Calculated properties

With DFT (r2SCAN), we obtain for Pb on Cd's site in zinc-blende CdS (F-43m) a net atomic charge of Pb from Bader analysis, defect charge state +2 of 1.28 e, a net atomic charge of Pb from Bader analysis, defect charge state +1 of 1.12 e and a net atomic charge of Pb from Bader analysis, defect charge state 0 of 1.03 e.
Calculations on a top Pb atom (originally bonded to 7 F) carrying 2 acac (the surface has 2 F fewer) on β-PbF2(111) slab (1.35 nm² surface cell) with r2SCAN+rVV10 (remark: a state may be metastable) yield a Bader partial charge on the lead atom of 1.59 e, a sum of the Bader charges of the ligands of -1.56 e, an outward displacement of the Pb atom of 0.04 angstrom, a minimum Pb-surface bond length of 2.38 angstrom and a number of remaining Pb–surface bonds of 2.
With r2SCAN+rVV10, we obtain for a substitutional Pb impurity at the Mo site (PbMo) in rhombohedral molybdenum(IV) sulfide a net atomic charge of Pb from Bader analysis, defect charge state -1 of 1.15 e and a net atomic charge of Pb from Bader analysis, defect charge state -2 of 1.16 e.